First-principles data

LAK on r²SCAN geometries run on reduced-density amorphous InGaZnO4 (ρ = 5.53 g cm⁻³), Zn atom (bonded to 4 O; 3.26 Å from the defect) at an O vacancy holding two H (charge +2; as one H on metal and a hydroxyl; the missing O was bonded to 3 In and 1 Ga; nearest metals Ga at 1.9 Å, In at 2.3 Å, In at 2.4 Å, In at 2.6 Å and In at 3.5 Å) (remark: such values missed their lab check; a learned potential made the glass; includes a lasting rearrangement of the glass) finished: C_Q(⁶⁷Zn) = -23.7 MHz
r²SCAN ΔSCF on r²SCAN+rVV10 geometries run on Ir(111)-(2×2)-O (θ = 1/4, fcc sites), C atom (bonded to 3 H and C) of intact adsorbed BuSH, coverage 0.98 per nm² (remark: not checked against measurements) finished: core-level C 1s binding-energy shift (relative to C bonded to 3 H and C in gaseous BuSH, after adding the adsorbate-free surface's work function) = -0.83 eV, initial-state part of the C 1s shift (relative to C bonded to 3 H and C in gaseous BuSH, after adding the adsorbate-free surface's work function) = 0.78 eV, final-state (screening) part of the C 1s shift (relative to C bonded to 3 H and C in gaseous BuSH, after adding the adsorbate-free surface's work function) = -1.61 eV
PBEsol ΔSCF on r²SCAN+rVV10 geometries run on bare W(110) slab, surface W atom (bonded to H and 10 W, and to C of the adsorbate; level with the adsorbate-free surface's top heavy atom; one of 3 alike) beside reacted GaMe3 (split into CH3Ga (on W) and 2 × CH3 (on W)), coverage 0.88 per nm² (remark: its lab check passed, but had no case like this; other products may be lower) finished: W 4f7/2 XPS peak position on a Fermi-referenced binding-energy scale calibrated with one measured line = 31.26 eV, W 4f7/2 BE shift from the substrate signal = -0.13 eV
r²SCAN run on amorphous oxide with a metal composition of In:Ga:Zn = 1:3:6, Ga atom (bonded to 4 O; to 5 O without the defect; 3.79 Å from the defect) at an O vacancy (charge +2; the missing O was bonded to 1 Ga and 2 Zn; nearest metals Ga at 1.8 Å, Zn at 2.6 Å, Zn at 3.0 Å, Zn at 3.3 Å and Zn at 3.5 Å) (remark: not checked against measurements; a learned potential made the glass; includes a lasting rearrangement of the glass; without the cell's charged background, about 0.2 eV higher per unit of positive charge; with the core hole its sign may differ) finished: initial-state chemical shift of the Ga 1s binding energy from its mean in the defect-free film = 0.31 eV, initial-state ΔBE(Ga 1s) vs. the same atom without the defect = 0.31 eV
rev-vdW-DF2 run on Al/Ni-terminated NiAl(110) with one outermost Al atom replaced by Pd finished: signed vertical distance of Pd above the clean slab's top atoms = -0.04 Å, Pd off-centering distance = 0.04 Å, nearest-neighbor Pd–Ni distance = 2.61 Å, nearest-neighbor Pd–Al distance = 2.78 Å, atoms-in-molecules (AIM) charge of palladium = -0.59 e, maximum relaxation distance of any host atom = 0.12 Å
r²SCAN run on 4H-SiC [P63mc], Ti on Si's site, on the quasi-cubic site of Si, net spin 0 μB at charge 0 and 1 μB at charge -1 (remark: one charge would lose its carrier to a band; from an extrapolated curve; such barriers missed their lab check, and real ones can be far lower) finished: nonradiative electron capture barrier in the Marcus approximation, charge state 0 before capture = 0.15 eV
rev-vdW-DF2 run on *CH3CH(CH3)CHC(CH3)CH3 → *CH3C(CH3)CHC(CH3)CH3 + *H over Ru(10-15) finished: length of the breaking C-H bond in the transition state = 1.43 Å, ν‡ (magnitude of the imaginary frequency, fixed slab) = 591 cm⁻¹, net Bader charge of the adsorbate at the transition state = -0.22 e, zero-point energy contribution to the forward activation barrier = -0.08 eV
RPBE//r²SCAN+rVV10 run on bare Mo(110), reaction HfCp(NMe2)3 → Hf(NMe2)3* + C5H5* (HfCp(NMe2)3 = (cyclopentadienyl)tris(dimethylamido)hafnium), 1.12 nm² cell (remark: r2SCAN+rVV10 missed its lab check on barriers; a higher saddle may lie on the way; crowded by its periodic images; the saddle covers only part of the step) finished: activation barrier relative to the adsorbed state = 0.80 eV, ETS − E(separated reactants) = 1.16 eV
CCSD(T)//ωB97X-D3(BJ) run on the gas-phase dissociative electron attachment e⁻ + CH2ClCH2Cl → CH2Cl⁻ + CH2Cl, parent molecule: 1,2-dichloroethane (remark: not checked against measurements) finished: 0 K thermochemical limit for the reaction = 3.04 eV
PBE0-D3(BJ) run on gaseous NbCl4(NEtMe) finished: dipole moment = 5.14 D, highest occupied molecular orbital eigenvalue, ε_HOMO = -7.95 eV, theoretical energy difference between the LUMO and the HOMO = 4.45 eV, zero-point vibrational energy = 304.6 kJ/mol, standard molar entropy at 298 K = 500 J/(mol K), strongest IR band position (harmonic) = 377 cm⁻¹
PBEsol ΔSCF on r²SCAN geometries run on boron nitride [F-43m], O–H complex (O_N–H_i), charge 0, atom: N with 4 B at 1.53 to 1.59 Å, 1.9 Å from the defect (remark: such values missed their lab check) finished: change in nitrogen 1s binding energy from its perfect-crystal value = -0.19 eV
ωB97M-V//ωB97X-D3(BJ) run on gas-phase dissociative ionization e⁻ + SeMe(SiH3) → Se(SiH3) + CH3⁺ + 2 e⁻ (remark: not checked against measurements) finished: 0 K thermochemical limit for the reaction = 12.35 eV